We ran harmonic transition-state theory on r2SCAN+rVV10//rev-vdW-DF2 on the surface reaction SiCl<sub>2</sub>(a) → SiCl(a) + Cl(a) on the Si termination of Mo<sub>3</sub>Si(110) in the presence of 14.8 preadsorbed Si atoms per nm² (1.35 nm² cell) (remark: the same calculation in rev-vdW-DF2 missed its lab check on clean surfaces' barriers; the layer has a lower arrangement that the search missed) and found that its log10 of the reactive sticking coefficient at 300 °C is 0.0.